[r2SCAN+rVV10] Pb2CrO5 (C2/m): net moment = 0.00 μB per atom
[r2SCAN] triclinic NiV3S6 (No. 2): net moment = 0.30 μB per atom
[PBEsol] tetragonal DyFeSi (No. 129) (remark: 4f moments left out): net moment = 0.00 μB per atom [measured: saturation moment per atom = 1.73 μB (PbFCl type)]
[r2SCAN] monoclinic Au2Re3Se6 (No. 15): net moment = 0.00 μB per atom
[PBE] tetragonal ThMgSb (No. 139): net moment = 0.00 μB per atom
[r2SCAN] monoclinic CsAlS2 (No. 15): net moment = 0.00 μB per atom
[r2SCAN] sulvanite-type copper tantalum sulfide: net moment = 0.00 μB per atom
[r2SCAN+rVV10] BaSrPdHg (F-43m): net moment = 0.00 μB per atom
[r2SCAN] Sr2PdAs2 (Immm): net moment = 0.00 μB per atom
[r2SCAN+rVV10] Na3YCl6 (Fddd): net moment = 0.00 μB per atom
[r2SCAN] LiBe4AlN4 (C2/m): net moment = 0.00 μB per atom
[r2SCAN+U] tetragonal FeO2 (iron dioxide) (No. 136): net moment = 0.00 μB per atom
[r2SCAN] Pd5CdP (P4/mmm): net moment = 0.00 μB per atom
[PBE] cubic YAc3 (No. 221): net moment = 0.00 μB per atom
[BEEF-vdW] ScV2Al20 (Fd-3m): net moment = 0.00 μB per atom
[r2SCAN+rVV10] orthorhombic TlBiO2(NO3)2 (No. 32): net moment = 0.00 μB per atom